Simulation summary

r2SCAN predicts that a N interstitial neighboring the Al vacancy in Al₃Ni₂ (P3̄m1) (Al(2d) vacancy) (remark: not checked against measurements; a lower pair with a displaced host atom isn't counted; only metastable, as the same atoms are lower as a pair) has a ΔE_f relative to the most stable N site (Ni-rich limit set by E_f = 0 for a native defect) of 2.23 eV, a ΔE_f relative to the most stable N site (Al-rich limit set by E_f = 0 for a native defect) of 3.75 eV and a ΔE_f relative to the most stable N site (midpoint chemical potentials) of 2.93 eV.
HSE06 predicts that In on Hf's site next to Sc on Hf's site in monoclinic HfO2 (P21/c) (charge -1, spin 1/2, about C1 symmetry, nucleus: O with 2 Hf at 2.02 to 2.09 Å and 1 In at 2.10 Å, 2.67 Å from the atom with the most spin) (remark: a lower, rearranged state exists) has a smallest-magnitude principal value of the ¹⁷O hyperfine tensor of -1.42 MHz, a ¹⁷O principal hyperfine coupling constant (middle by magnitude) of -1.54 MHz, a ¹⁷O HFC principal value A_ii (greatest in magnitude) of -17.0 MHz and a core correction A_1c to the ¹⁷O Fermi-contact hyperfine coupling of 4.16 MHz.
PBEsol predicts that the RP-type layered perovskite Ba₄Ti₃O₁₀ ((001) film, -2% biaxial, Fmm2, axes from the ideal Ruddlesden-Popper cell, labelled a ≤ b) (remark: not checked against measurements) has a lattice parameter a of 3.919 Å, a b-axis lattice constant of 3.919 Å, a unit cell parameter c of 29.430 Å, a V per formula unit of 225.95 Å3 and a mean octahedron–anion–octahedron bond angle of 178.8 degrees.
rev-vdW-DF2 predicts that the band of the C-H stretch of CH3 bonded to two Rh (the higher in wavenumber of 2 such; one mode per cell) at the reacting site after the step OMe* → O* + CH3* (earlier: OMe is adsorbed alone) on adsorbate-free Rh(111) (in-plane cell area of 1.0 nm²) (remark: such values missed their lab check in r2SCAN+rVV10; the product may have lower forms) has a ν̃_harm of 2929 1/cm.
r²SCAN ΔSCF on r²SCAN+rVV10 geometries predicts that an F atom (in C2F3; bonded to C; F-C 1.37 Å; one of 2 alike) of reacted hexafluorobutadiene (split into C2F3 (on N and Si), C2F2 (on N and Si) and F (on Si)) on clean β-Si₃N₄(0001) slab (θ = 0.67 nm⁻²) (remark: not checked against measurements; the surface is metastable, as it has a lower form; other products may be lower; less sure, as electrons probably drifted into a level that the hole pulls down) has a F 1s core-electron binding-energy shift relative to molecular C₄F₆ in the gas phase, F bound to C at 1.31 Å of -2.68 eV and a final-state (screening) part of the F 1s shift (relative to F bonded to C in gaseous C4F6, F-C 1.31 Å) of -1.61 eV.
LC-ωPBE-D3(BJ)/SMD//B3LYP-D4 predicts that the aqueous cleavage of the Si-N bond of Si(NH₂)₃-N(SiH₃)₂ (a cluster model of silicon nitride) by H₂O₂ with its O-O bond intact (3 additional explicit water molecules, 1 M etchant, associative mechanism) (remark: this method missed its lab check) has a G_rel of the 3rd intermediate (adduct, T = 25 °C, zero at isolated reactants) of -20.9 kJ mol⁻¹ and a Gibbs free energy of the product complex relative to the separated reactants at 25 °C of -20.0 kJ mol⁻¹.
PBEsol on r²SCAN geometries gives a Bi substitutional on N in niobium mononitride (P6̄m2) (rich limits from the elemental reference phases or the onset of spontaneous vacancy formation, neglecting secondary compound phases) (remark: not checked against measurements) a Bi impurity formation energy in the Nb-rich limit, referenced to bulk Bi of 9.86 eV and a Bi impurity formation energy in the N-rich limit, referenced to bulk Bi of 12.52 eV.
r2SCAN predicts that Zn substituting for Si at the coincidence interface of Si-terminated CoSi2(111) with β-Si3N4(0001) (substituting on the most open Si site, one solute atom per 0.49 nm², matched at 4:1 surface cells, rotated by 0°, Si3N4 strained by -1.2% and -1.2%) (remark: not checked against measurements; an idealized interface, with no sites tried inside the Si3N4; depends on the coverage, as the cell is narrow) has a solute segregation energy, referenced to a substitutional site in bulk CoSi₂ (negative values favour segregation) of -0.08 eV.
DD-PBE0 on HSE06 geometries gives a N substitutional on O neighboring a Ti substitutional on Zr in baddeleyite (zirconium oxide) (charge +2, spin 1/2, on the O site with 3 Zr at a mean 2.09 Å, about C1 symmetry, nucleus: Zr with 6 O at 2.05 to 2.27 Å and 1 N at 2.37 Å, 2.37 Å from the atom with the most spin) (remark: not checked against measurements) an e²qQ/h (⁹¹Zr) of 30.5 MHz.
r²SCAN+rVV10 gives a C atom (in C4H8O; bonded to H, O and C, and to C of the surface) of reacted butanal (turned into C5H11O (with CH3 from the slab, on Si)) on amorphous SiO₂ terminated with 2.1 OSiMe3 and 2.1 OH per nm² (θ = 0.69 nm⁻²) (remark: one small patch, and a learned potential made the glass; the surface is metastable, as it has a lower form; other products may be lower) a length of the C–H bond of 1.10 Å, a length of the C–O bond of 1.44 Å, a d(C–C) of 1.52 Å, a C–C bond distance to the substrate surface of 1.52 Å and a vertical distance above the highest heavy atom of the adsorbate-free surface of 0.6 Å.
r2SCAN predicts that Zn2SnO4 (P4122) with Sb on 3.12% of the Zn sites (7.7×10²⁰ cm⁻³) (periodic array of neutral dopants, site beside 4 O, at the undoped r2SCAN lattice, site symmetry 2, no spin-orbit coupling) (remark: not checked against measurements) has an E_F relative to the CB edge (undoped host, rigid bands, equal number of added electrons) of 0.966 eV and a rigid-band density of states at the Fermi level of the undoped host at the same electron concentration of 1.5e+21 per eV per cm³.
rev-vdW-DF2 with spin-orbit coupling gives a bilayer of H-WSTe (S-W-Te from the bottom) in AbA CbC stacking (anion positions in capital letters, lowest atomic plane first) (remark: not checked against measurements; rough, as the gap is nearly or fully closed) a highest valence-band energy minus the top-side vacuum energy, at 0.03 of the way from the Γ point to the K point of -3.374 eV, a layer-projected weight of the valence band maximum (VBM) on layer 1 from the bottom of 97 %, a layer-projected weight of the valence band maximum (VBM) on layer 2 from the bottom of 3 %, a conduction band edge at a fraction 0.56 of the path from Γ to K with respect to the vacuum level above the slab of -3.335 eV, a share of the CBM partial charge density in layer 1 from the bottom of 4 % and a share of the CBM partial charge density in layer 2 from the bottom of 96 %.
transition-state theory on r²SCAN+rVV10 predicts that the etch step (*Ge)GeF3 + H2O(g) → *GeH + GeF3(OH)(g) (H2O breaking the last Ge-Ge back bond; once the site has reacted with 2 F2) on Ge(111):F (1 F per top Ge) (simulation cell of 1.25 nm²) (remark: this method missed its lab check on barriers; a higher saddle may lie on the way; an adsorbed atom starts beneath the surface; other bonds change too) has a log₁₀[r(1 Torr, 250 °C)/s⁻¹] for reaction from the gas phase (r per free site) of 1.8, a log₁₀[r(1 Torr, 600 °C)/s⁻¹] for reaction from the gas phase (r per free site) of 2.0, a log10 k (k in s⁻¹, reaction from the adsorbed state, 25 °C) of 0.3, a log10 k (k in s⁻¹, reaction from the adsorbed state, 250 °C) of 6.1 and a log10 k (k in s⁻¹, reaction from the adsorbed state, 600 °C) of 9.2.
r²SCAN-D4//ωB97X-D3(BJ) gives Cr(CO)₄(OH₂) → Cr(CO)₃(OH₂) + CO (gas phase) (remark: not checked against measurements) a bond cleavage energy at 0 K of 1.77 eV.
LAK on r²SCAN geometries predicts that an O atom (bonded to 1 Ga and 2 Zn at 1.84 to 2.02 Å) in amorphous phase of In-Ga-Zn-O with 1:4:1 cation stoichiometry (melt-quench model no. 3, without defects) (remark: such values missed their lab check; a learned potential made the glass) has a C_Q(¹⁷O) of 3.14 MHz.
RPBE on r²SCAN geometries predicts that a Cd substitutional on Ta in AlTa₂C (P6₃/mmc) (remark: not checked against measurements) has a dissolution energy of Cd with elemental bulk Cd and Ta as reference states of 3.32 eV.
r2SCAN predicts that an In atom (bonded to 6 O; 3.89 Å from the defect) at an O vacancy holding one H (charge +1; as H on metal; the missing O was bonded to 2 Ga and 1 Zn; nearest metals Ga at 1.7 Å, Zn at 2.2 Å, Ga at 2.2 Å, Zn at 2.8 Å and Ga at 3.2 Å) in amorphous phase of In-Ga-Zn-O with 2:3:1 cation stoichiometry (remark: not checked against measurements; a learned potential made the glass; includes a lasting rearrangement of the glass; without the cell's charged background, about 0.2 eV higher per unit of positive charge; with the core hole its sign may differ) has an initial-state contribution to the In 1s binding energy shift from the average over In atoms in the defect-free film of -0.15 eV and an initial-state indium 1s core-electron binding energy minus that of the same atom without the defect of 0.01 eV.
r²SCAN+rVV10//rev-vdW-DF2 gives SiH₃Cl on Ni/Si-terminated NiSi(111) with 1.7 preadsorbed CH₂CHCH₂ per nm² (in-plane cell area 1.16 nm²) (remark: the same calculation in rev-vdW-DF2 missed its lab check on clean surfaces) a ΔE_ads (negative for stable adsorption) of -0.63 eV.
HSE06 gives interstitial oxygen near the interface between amorphous HfO₂ and the underlying amorphous InGa₃Zn₂O₈ (in amorphous HfO₂, 3.1 Å away from interface 1, relaxed coordination 1 × Hf + 2 × O in charge state +2 and 4 × Hf in charge state -2) (remark: one site in one model; its depth differs with its charge) an integrated spin density in charge state +2 of 0.00 Bohr magnetons, a nearest-neighbor distance of the O atom, to O, charge state +2 of 1.403 Å and an intrinsic atomic orbital (IAO) partial charge of O in charge state +2 of 0.01 e.
r2SCAN gives the As vacancy neighboring a H interstitial in zinc blende aluminum arsenide (charge 0, C2v symmetry, local vibrational mode: the highest of 7, an asymmetric Al-H-Al stretch) (remark: the cell may be too small; may depend on the cell's size and k-points; rough, as the stretch pulls hard on its neighbours) a H→D isotope shift of the defect's harmonic vibrational frequency of -316.3 1/cm and a ν(H)/ν(D) (harmonic, H → D at the defect) of 1.404.
rev-vdW-DF2 predicts that 3L WS₂/MoS₂/WS₂ (AbA BcB CaC, bottom → top) (stacking notation starts at the bottom, capitals mark anions, common in-plane lattice imposed on the layers) (remark: not checked against measurements; this method probably binds layers somewhat too strongly) has an interlayer binding energy per unit area per interface of 22.58 meV/Å^2.
r2SCAN gives Ge diffusion along the (101̄2)[12̄10] symmetric tilt grain boundary in hcp Ru (remark: this method missed its lab check; may depend on the cell's width) a barrier to germanium migration by an interstitial or interstitialcy mechanism along [101̄1̄] of 2.37 eV.
optB86b-vdW on r²SCAN geometries gives Pt migration by the vacancy mechanism in ZrSi2 (Cmcm) (on Si's site, paired with a vacancy of Si, axes c < a < b) (remark: not checked against measurements; activation energies built on it missed their lab check) a migration barrier E_m (∥ [001]) of 1.72 eV, an upper bound on E_m for in-plane migration in (010) of 1.80 eV, an upper bound on the migration barrier for three-dimensional diffusion of 2.30 eV and an energy of the highest solute–vacancy exchange transition state above the lowest-energy solute–vacancy pair of 1.58 eV.
harmonic transition-state theory on rev-vdW-DF2 predicts that AlCl₃(ads) → AlCl₂(ads) + Cl(ads) on Al-terminated Al₃Ta(110), CH₃O-precovered at 8.6 nm⁻² (in-plane cell area 1.4 nm²) (remark: this method missed its lab check on clean surfaces' barriers; the saddle has no imaginary mode on a rigid slab; the surface itself rearranges; counts from the reactant's rearranged layer; the top may be too high, as its layer is in a higher form than the reactant's; may be too fast, as any rise to the separated fragments isn't counted) has a common logarithm of the reaction probability per surface collision from the gas phase at 300 °C, layer blocking not included of -14.9.
PBEsol predicts that interstitial Mn in cubic Y2O3 (Ia-3) (in the lowest form on its migration path) (remark: depends on the cell's size; a rival form or path lies close; not checked against measurements) has an Ω_rel for q = +3 with E_F at the valence-band maximum of 13.4 Å3 and an Ω_rel for q = +3 with E_F at the conduction-band minimum of 25.7 Å3.
r²SCAN+rVV10 predicts that the reaction Si-Si + HCl → Si-Cl + H-Si of one molecule with one Si-Si bond in amorphous SiO_x network with stoichiometry x = 1.5 (represented by Si₄₄O₆₆) (at one 2.42 Å bond picked for a low product, with the attacked Si bonded to 2 O and 2 Si, and the leaving Si to 2 O and 2 Si at angles of 102°, 111° and 117° to the bond, before the molecule comes) (remark: the glass is a bond-switching model) has a net Bader charge of the silicon atom under attack of 1.64 e and a QTAIM charge of the leaving Si atom of 1.68 e.
r²SCAN+rVV10//rev-vdW-DF2 gives the elementary step CHCHCCH* → CHCCH* + CH* over Mo/Si-terminated MoSi₂(110) (tetragonal phase) (remark: not checked against measurements) a reaction energy for separately adsorbed reactants and products of -0.57 eV.
RPBE ΔSCF on r²SCAN+rVV10 geometries gives a surface N atom (bonded to 3 Ti, and to In of the adsorbate; level with the adsorbate-free surface's top heavy atom) beside the adsorbed product of the step N-H* + InMe3 → N-InMe2* + CH4 on NH-terminated TiN(111) (1 ML of NH on the sites of the next N layer) (θ = 1.08 nm⁻²) (remark: its lab check passed, but had no case like this; an idealized termination; the product may have lower forms) a N 1s core-level binding energy (CLBE, Fermi-level reference, aligned to one measured peak) of 396.02 eV and a binding energy offset of the nitrogen 1s photoemission peak from the substrate's own peak of -1.20 eV.
r²SCAN ΔSCF gives an Y substitutional on Hf neighboring a H interstitial in hafnon (hafnium orthosilicate) (charge 0, atom: Si with 4 O at 1.60 to 1.69 Å, 2.2 Å from the defect) (remark: such values missed their lab check; the frozen core may make Si's shifts 10 to 20% too large) a change in silicon 2p binding energy from its perfect-crystal value of 0.57 eV, an initial-state contribution to the Si 2p core-level shift relative to the perfect crystal of 0.51 eV and a final-state contribution to the Si 2p core-level shift relative to the perfect crystal of 0.06 eV.
rev-vdW-DF2 gives CH₃-precovered (5.2 nm⁻²), Si-terminated NiSi₂(111) with adsorbed Ni(CO)₄ (in-plane cell area 1.15 nm²) a net charge of the adsorbed species by Bader analysis of -0.05 e, a ΔΦ_ads of -0.06 eV and a largest harmonic frequency of the adsorbed species of 2098 1/cm.
optB88-vdW on rev-vdW-DF2 geometries predicts that an ordered monolayer of the thiol C10H5F17S (R-SH → RS* + H*, R = 1H,1H,2H,2H-perfluorodecyl, H* on a surface anion) on bare tetragonal SrTiO3(001), TiO2-ended (remark: this kind of calculation missed its lab check) has a packing density with the lowest energy per molecule among 1.65, 2.2 and 3.3 of 1.65 molecules/nm².
HISS predicts that an O vacancy with added 2 H near the interface of orthorhombic Hf0.5Zr0.5O2(100) on amorphous Al2O3 (0.7 Å into the amorphous Al2O3 from interface 1) (remark: one site in one model; not checked against measurements) has a binding energy against dissociation into 2 free H atoms (positive = bound), with charge +1 conserved of 3.96 eV, a binding energy against dissociation into 2 free H atoms (positive = bound), with charge 0 conserved of 6.28 eV and a binding energy (positive if bound) relative to 2 free H atoms (Fermi level at the CBM of orthorhombic Hf0.5Zr0.5O2) of 6.28 eV.